Simulation summary

DFT-r2SCAN predicts that Cl substituting for Si at the metastable form of the coincidence interface of Si-terminated NiSi2(111) with N-terminated TiN(111) (solute coverage 1 atom per 0.88 nm², 7:12 coincidence cell, 10.9° rotation, TiN strained -2.8% and -2.8%) (remark: not checked against measurements; an idealized interface, with no sites tried inside the TiN; the clean interface may be only metastable; the conductor would break within itself first; the fracture surfaces are metastable) has a ΔE_FS of a substitutional solute, bulk NiSi2 site to NiSi2 fracture surface (negative if bound) of -4.99 eV.